Simulation summary

- α-Ta5Si3 (space group I4/mcm), (101) surface: r²SCAN specific surface energy 2.34 J m-2
- PON (space group P3<sub>2</sub>, #145), (11-20) slab: r²SCAN (remark: may be polar) specific surface energy 1.72 J m-2
- MgH2F4 (space group Pnnm), (001) surface: r²SCAN+rVV10 specific surface energy 0.45 J m-2
- full-Heusler Ru<sub>2</sub>TiSi, (331) slab: r²SCAN+rVV10 specific surface energy 3.35 J m-2
- antiperovskite Sc<sub>3</sub>PbB, (100) slab: r²SCAN+rVV10 specific surface energy 1.55 J m-2
- Cu<sub>2</sub>HfI<sub>6</sub> (space group P-3, #147), (2-1-11) slab: rev-vdW-DF2 (remark: perhaps lowered by a distortion) specific surface energy 0.14 J m-2
- Bi<sub>2</sub>NF<sub>3</sub> (space group P-4m2, #115), (112) slab: r²SCAN+rVV10 specific surface energy 0.22 J m-2
- Ba<sub>3</sub>Al<sub>2</sub>Ge<sub>2</sub> (space group Immm, #71), (010) slab: r²SCAN+rVV10 specific surface energy 0.41 J m-2
- CaAg (space group Cmcm, #63), (010) slab: r²SCAN specific surface energy 0.55 J m-2
- ScHf<sub>10</sub>N<sub>12</sub> (space group P3m1, #156), (0001) slab: r²SCAN specific surface energy 0.27 J m-2
- AcIr<sub>3</sub>B<sub>2</sub> (space group P6/mmm, #191), (10-11) slab: r²SCAN specific surface energy 1.18 J m-2
- Th<sub>5</sub>Sn<sub>4</sub> (space group P6<sub>3</sub>/mcm, #193), (10-10) slab: PBE specific surface energy 1.00 J m-2
- Hf<sub>4</sub>CP (space group R3m, #160), (0001) slab: r²SCAN specific surface energy 1.90 J m-2
- Th<sub>3</sub>Sn (space group Pm-3m, #221), (100) slab: PBE specific surface energy 1.09 J m-2
- NaWO3 (space group Pm-3m), (110) surface: r²SCAN specific surface energy 1.62 J m-2
- epsilon-TaN (space group P-62m, #189), (10-11) slab: r²SCAN+rVV10 specific surface energy 2.93 J m-2
- La<sub>3</sub>Ga (space group Pm-3m, #221), (110) slab: PBE specific surface energy 0.77 J m-2
- ZrPt2Zn (space group Fm-3m), (110) surface: r²SCAN specific surface energy 1.45 J m-2
- Cs2CuHS2 (space group P21/m), (001) surface: r²SCAN+rVV10 specific surface energy 0.14 J m-2
- Be<sub>2</sub>ThN<sub>2</sub> (space group P-3m1, #164), (10-10) slab: r²SCAN specific surface energy 1.49 J m-2
- beta-TaON (space group P2<sub>1</sub>/c, #14), (011) slab: r²SCAN+rVV10 specific surface energy 2.12 J m-2
- CsPtGa (space group P4/nmm, #129), (001) slab: PBE specific surface energy 0.04 J m-2
- SrHf<sub>2</sub>Pd<sub>2</sub> (space group I4/mmm, #139), (001) slab, alt. termination: r²SCAN specific surface energy 1.29 J m-2
- BaCd2Sb2 (space group P-3m1), (01-12) surface: r²SCAN+rVV10 specific surface energy 0.58 J m-2
- Ca2Ir3Si (space group R-3m), (0001) surface: r²SCAN specific surface energy 1.21 J m-2
- PdTl (space group Pm-3m), (110) surface: r²SCAN+rVV10 specific surface energy 0.84 J m-2
- LiBaPO<sub>4</sub> (space group P6<sub>3</sub>, #173), (10-10) slab: r²SCAN specific surface energy 0.78 J m-2
- La<sub>2</sub>SF<sub>4</sub> (space group R-3m, #166), (01-12) slab: r²SCAN (remark: perhaps lowered by a distortion) specific surface energy 0.77 J m-2
- TlPb<sub>2</sub>Cl<sub>2</sub>F<sub>5</sub> (space group C2/m, #12), (111) slab: r²SCAN+rVV10 (remark: perhaps lowered by a distortion) specific surface energy 0.10 J m-2
- ThAl<sub>4</sub>C<sub>4</sub> (space group I4/m, #87), (130) slab: r²SCAN+rVV10 specific surface energy 1.73 J m-2
- YOs2RhB2 (space group Cmmm), (021) surface: r²SCAN specific surface energy 2.36 J m-2
- WPt (space group Pmma), (001) surface: r²SCAN+rVV10 specific surface energy 2.85 J m-2